Simulation summary

* tetragonal Ni₅Cu₂SiB₂ (P4/mbm, No. 127): r2SCAN abs. cross section per particle volume (small sphere in water, 400–700 nm) 22 μm²/μm³, abs. cross section per particle volume (small sphere in water, 700–1350 nm) 4.4 μm²/μm³
* orthorhombic TaNi₂Cu (Pmmn, No. 59): r2SCAN abs. cross section per particle volume (small sphere in water, 400–700 nm) 9.6 μm²/μm³, abs. cross section per particle volume (small sphere in water, 700–1350 nm) 4.0 μm²/μm³
* orthorhombic Pd₃Te₂ (Cmcm, No. 63): r2SCAN abs. cross section per particle volume (small sphere in water, 400–700 nm) 26 μm²/μm³, abs. cross section per particle volume (small sphere in water, 700–1350 nm) 4.3 μm²/μm³
* cubic ThMgIr₄ (F4̄3m, No. 216): r2SCAN abs. cross section per particle volume (small sphere in water, 400–700 nm) 15 μm²/μm³, abs. cross section per particle volume (small sphere in water, 700–1350 nm) 3.6 μm²/μm³
* hexagonal Y₄BiN₃ (P6₃/mmc, No. 194): r2SCAN abs. cross section per particle volume (small sphere in water, 400–700 nm) 27 μm²/μm³, abs. cross section per particle volume (small sphere in water, 700–1350 nm) 9.6 μm²/μm³
* tetragonal Y₂Cu₂In (P4/mbm, No. 127): r2SCAN abs. cross section per particle volume (small sphere in water, 400–700 nm) 20 μm²/μm³, abs. cross section per particle volume (small sphere in water, 700–1350 nm) 6.1 μm²/μm³
* orthorhombic LaMg₄Pt (Pmma, No. 51): r2SCAN abs. cross section per particle volume (small sphere in water, 400–700 nm) 24 μm²/μm³, abs. cross section per particle volume (small sphere in water, 700–1350 nm) 4.7 μm²/μm³
* cubic CoRhAs (F4̄3m, No. 216): r2SCAN abs. cross section per particle volume (small sphere in water, 400–700 nm) 17 μm²/μm³, abs. cross section per particle volume (small sphere in water, 700–1350 nm) 4.7 μm²/μm³
* Pd5Pt6Al (Immm): r2SCAN abs. cross section per particle volume (small sphere in water, 400–700 nm) 14 μm²/μm³, abs. cross section per particle volume (small sphere in water, 700–1350 nm) 2.6 μm²/μm³
* La2Rh5SnB2 (P4/mbm): r2SCAN abs. cross section per particle volume (small sphere in water, 400–700 nm) 11 μm²/μm³, abs. cross section per particle volume (small sphere in water, 700–1350 nm) 7.8 μm²/μm³
* tetragonal WCoPt₂ (I4/mmm, No. 139): r2SCAN abs. cross section per particle volume (small sphere in water, 400–700 nm) 7.9 μm²/μm³, abs. cross section per particle volume (small sphere in water, 700–1350 nm) 3.6 μm²/μm³
* orthorhombic Sc₂Rh₅Te (Pbam, No. 55): r2SCAN abs. cross section per particle volume (small sphere in water, 400–700 nm) 11 μm²/μm³, abs. cross section per particle volume (small sphere in water, 700–1350 nm) 3.3 μm²/μm³
* monoclinic Pd₄Au₅Zn₂ (P2/m, No. 10): r2SCAN abs. cross section per particle volume (small sphere in water, 400–700 nm) 20 μm²/μm³, abs. cross section per particle volume (small sphere in water, 700–1350 nm) 5.7 μm²/μm³
* hexagonal Zr₆PtBi₂ (P6̄2m, No. 189): r2SCAN abs. cross section per particle volume (small sphere in water, 400–700 nm) 15 μm²/μm³, abs. cross section per particle volume (small sphere in water, 700–1350 nm) 4.3 μm²/μm³
* monoclinic ScHfZr₂P₄ (P2/m, No. 10): r2SCAN abs. cross section per particle volume (small sphere in water, 400–700 nm) 18 μm²/μm³, abs. cross section per particle volume (small sphere in water, 700–1350 nm) 12 μm²/μm³
* tetragonal Sn₅SbTe₄ (I4/mmm, No. 139): r2SCAN+rVV10 abs. cross section per particle volume (small sphere in water, 400–700 nm) 8.2 μm²/μm³, abs. cross section per particle volume (small sphere in water, 700–1350 nm) 1.7 μm²/μm³
* ScCu8 (I4/mmm): r2SCAN abs. cross section per particle volume (small sphere in water, 400–700 nm) 21 μm²/μm³, abs. cross section per particle volume (small sphere in water, 700–1350 nm) 3.8 μm²/μm³
* Y5Ir2Au (I4/mcm): r2SCAN abs. cross section per particle volume (small sphere in water, 400–700 nm) 19 μm²/μm³, abs. cross section per particle volume (small sphere in water, 700–1350 nm) 4.9 μm²/μm³
* orthorhombic Ag₅Al (Pmmn, No. 59): r2SCAN abs. cross section per particle volume (small sphere in water, 400–700 nm) 27 μm²/μm³, abs. cross section per particle volume (small sphere in water, 700–1350 nm) 0.99 μm²/μm³
* orthorhombic ScIrGa₂ (Cmcm, No. 63): r2SCAN abs. cross section per particle volume (small sphere in water, 400–700 nm) 17 μm²/μm³, abs. cross section per particle volume (small sphere in water, 700–1350 nm) 5.7 μm²/μm³
* tetragonal La₂MgIr₃P₄ (P4̄m2, No. 115): r2SCAN abs. cross section per particle volume (small sphere in water, 400–700 nm) 16 μm²/μm³, abs. cross section per particle volume (small sphere in water, 700–1350 nm) 8.8 μm²/μm³
* hexagonal Sr₂Ga₃Al (P6̄m2, No. 187): r2SCAN abs. cross section per particle volume (small sphere in water, 400–700 nm) 16 μm²/μm³, abs. cross section per particle volume (small sphere in water, 700–1350 nm) 5.2 μm²/μm³
* tetragonal La₂Rh₃AlSi₄ (P4̄m2, No. 115): r2SCAN abs. cross section per particle volume (small sphere in water, 400–700 nm) 19 μm²/μm³, abs. cross section per particle volume (small sphere in water, 700–1350 nm) 6.6 μm²/μm³
* tetragonal YZnGa₂Al (I4̄m2, No. 119): r2SCAN abs. cross section per particle volume (small sphere in water, 400–700 nm) 12 μm²/μm³, abs. cross section per particle volume (small sphere in water, 700–1350 nm) 4.6 μm²/μm³